{"compound": "In2Ga2NAs3", "space_group": "Cm, no. 8", "method": "vdW-DF-C09", "energy of mixing from Ga4NAs3 and In4NAs3 in the Cm structure [meV/atom]": -16.41}